DFT results

| formula | system | theory | remark | result |
|---|---|---|---|---|
| 2-atom tungsten cluster supported on clean CoSi₂(111) with Si-Co-Si trilayer termination | lowest flat-lying form | r2SCAN+rVV10 | the flat form isn't level | shortest W-W distance within the cluster 2.41 Å; shortest distance to a surface Co atom 2.28 Å; net Bader charge on the cluster 0.44 e; net Hirshfeld spin moment on the cluster 0.0 μB; adhesion energy against the free cluster frozen in this shape (positive if bound) 9.94 eV |
| W_5 on TiN(111) whose next N layer is fully replaced by NH | lowest flat-lying form | r2SCAN+rVV10 | an idealized termination | shortest W-W distance within the cluster 2.34 Å; shortest distance to a surface N atom 1.97 Å; net Bader charge on the cluster 2.09 e; net Hirshfeld spin moment on the cluster 1.9 μB; adhesion energy against the free cluster frozen in this shape (positive if bound) 5.42 eV |